Simulation summary

PtNiCo8Ir4 (C2) by r²SCAN => mean atomic volume 12.5 Å^3/atom